Calculated properties

* Si3N4 on the polar faces of Al0.25Ga0.75N, N atom (bonded to 1 N at 1.65 Å, 2 Si at 1.75 to 1.86 Å and 1 Ga at 2.10 Å; 3.4 Å from the defect's centre; 1.3 Å into the amorphous Si3N4 from the interface at the metal face (0001) of Al0.25Ga0.75N) at an N dangling bond (backed by two Si and one Al) with Se in place of the N (charge +2; 1.4 Å into the amorphous Si3N4 from the interface at the metal face (0001) of Al0.25Ga0.75N) in a stack: r2SCAN ΔSCF on HSE06 geometries (remark: atoms' shifts narrowly missed their lab check; one small model of the interface; includes a wider rearrangement of the stack; its carriers may lie in a trap of the stack's own; a bond of the stack has broken; a final state kept from drawing electrons into an empty level; includes this model's interface dipole) N 1s binding energy shift referenced to the average in the interior of defect-free Al₀.₂₅Ga₀.₇₅N 2.59 eV
* gaseous BMe3(SMe2), name: (dimethyl sulfide)trimethylboron: B2GP-PLYP-D3(BJ)//ωB97X-D3(BJ) (remark: not checked against measurements; the ion is at best metastable) anion VDE (anion is a weakly bound complex of fragments) 3.03 eV
* aqueous conversion of [ScCl(H2O)5]²⁺ (octahedral, singlet) to [ScCl(H2O)7]²⁺ (square antiprismatic, singlet), balanced by liquid water: LC-ωPBE-D3(BJ)/SMD//B3LYP-D4 with no outer waters (remark: not checked against measurements) standard Gibbs free energy change at 25 °C 33.0 kJ mol⁻¹
* hydroxylated m-HfO₂(001) with 7.6 bridging OH per nm², reaction O-H* + O-Ti(OiPr)3* → (O)2Ti(OiPr)2* + iPrOH (later ligand exchange; following O-H* + Ti(OiPr)4 → O-Ti(OiPr)3* + iPrOH; the grafted Ti is bonded to two O and one OH of the surface), 1.06 nm² cell: RPBE//r2SCAN+rVV10 (remark: not checked against measurements) energy of the separated products relative to the initial state 0.30 eV, best-site reaction energy to the separated products -0.17 eV, energy change to the adsorbed products, before desorption 0.45 eV, desorption energy of the gaseous byproduct -0.15 eV
* ZrHfO₄ in P1̄, Rh-for-Hf substitution (RhHf), an ordered alloy, with the pure elements as reservoirs: HSE06 hybrid DFT (remark: a hybrid suits this metal reservoir poorly; not checked against measurements) E_f(q = -3, E_F = E_VBM) 20.01 eV
* the aqueous cleavage of the Ge-Ge bond of Ge(GeH3)3-GeH3 (a cluster model of germanium) by acid hydrolysis with H3O⁺, 3 further explicit waters, etchant at 1 mol/L, an alternative to the lowest path found, dissociative path: ωB97M-V/SMD//B3LYP-D4 (remark: this method missed its lab check; rough, as a constrained structure stands in for a saddle; ωB97M-V's barriers for Ge and SiGe are far above those from measured etch rates) largest free energy barrier at 25 °C measured from the reactants or any preceding minimum 193.6 kJ mol⁻¹
* bare GaN(10-10), C atom (bonded to 3 H and O) of intact adsorbed MeOH, coverage 1.01 per nm²: r2SCAN on r2SCAN+rVV10 geometries (remark: at best metastable, as a reacted form is lower) initial-state Bader charge of C (no core hole) 0.38 e, Bader charge on core-ionised C, counting the hole's positive charge -0.64 e, number of electrons gained by the adsorbate on core-hole formation from Bader analysis, which overestimates the charge transfer 0.20
* cubic BeSe in F4̄3m, in tension along [111], other stresses relaxed: r2SCAN meta-GGA (remark: this method missed its lab check) tensile σ_ideal (first true-stress peak) 12.7 GPa, ratio of theoretical strength to Young's modulus (σ_th/E) 0.078
* pristine Ir(111), Cl atom (bonded to 3 Ir of the surface) of the adsorbed product of the step MoCl4* → MoCl3* + Cl* (earlier: MoCl5 dissociates at its bond to Cl), coverage 0.98 per nm²: r2SCAN on r2SCAN+rVV10 geometries (remark: the product may have lower forms) initial-state Bader charge of Cl (no core hole) -0.35 e, Bader charge on core-ionised Cl, counting the hole's positive charge 0.02 e, number of electrons gained by the adsorbate on core-hole formation from Bader analysis, which overestimates the charge transfer 0.70
* first transition state in the aqueous cleavage of the Ge-O bond of Ge(GeH3)3-OGeH3 (a cluster model of germanium's native oxide) by HF with H3O⁺, 3 further explicit waters, etchant at 1 mol/L, its parts already together, associative path; at this point: Ge-F forms and H transfer: B3LYP-D4/C-PCM germanium–oxygen separation along the bond to the leaving group 2.100 Å, unsigned wavenumber of the imaginary mode 77 cm-1, forming Ge–F bond distance 2.247 Å, forming bond–leaving group bond angle 179 deg
* CH₃OH(a) → CH₃O(a) + H(a) on the Ru(0001) surface with a preadsorbed oxygen density of 11.8 atoms/nm², 1.02 nm² cell: rev-vdW-DF2 (remark: this method missed its lab check on clean surfaces' barriers) forward barrier E_a,fwd, referenced to the adsorbed reactant 1.27 eV, activation energy of the reverse reaction from the separately adsorbed products 0.87 eV, TS energy vs. gas-phase reactant 0.55 eV, change in apparent activation energy relative to the clean surface, both measured from the gas phase 0.57 eV
* a bilayer of GaSe-type Ga2SeTe (Te-Ga-Ga-Se from the bottom) on GaSe-type Ga2SeTe (Se-Ga-Ga-Te from the bottom) in AbbA AccA stacking, sites lettered from the bottom, anions in capitals: rev-vdW-DF2 (remark: not checked against measurements; sensitive to the choice of valence shells) energy referenced to the AbbA BaaB stacking configuration 81.32 meV per unit cell, distance from the top atomic plane of the lower layer to the bottom atomic plane of the upper layer 4.185 Å
* gaseous SnMe3(NHMe), name: trimethyl(methylamido)tin: binary-encounter-Bethe (BEB) theory on Hartree-Fock orbitals with an ωB97M-V threshold (remark: this method missed its lab check) peak total electron-impact ionisation cross-section 18.2 Å²
* α-quartz SiO2 in P3221, P on Si's site next to Sn on Si's site, charge 0, spin 1/2, about C1 symmetry, nucleus: O with 1 Si at 1.60 Å and 1 Sn at 2.02 Å, 2.02 Å from the atom with the most spin: HSE06 hybrid DFT isotropic hyperfine parameter a for ¹⁷O -90.7 MHz, ¹⁷O dipolar hyperfine coupling T (A∥ = a_iso + 2T) -31.4 MHz, ¹⁷O quadrupole coupling constant 4.07 MHz, η 0.79, net unpaired spin inside the atomic Voronoi polyhedron 0.183 electrons, atomic s spin population ρ_s (PAW sphere) 0.011 electrons
* β-Si₃N₄ in P6₃/m, C-Ti pair (CSi–TiSi), charge -2, atom: Ti with 4 N at 1.91 to 2.03 Å and 1 C at 2.19 Å, part of the defect: r2SCAN meta-GGA (remark: the ground state's spin is unsure) ground-state partial charge on titanium from Bader analysis 1.93 e
* gaseous HfI(NMe2), name: (dimethylamido)iodohafnium: binary-encounter-Bethe (BEB) theory on G0W0 levels//ωB97X-D3(BJ) (remark: not checked against measurements) peak total electron-impact ionisation cross-section 20.2 Å², position of the maximum in the electron ionisation cross-section 60 eV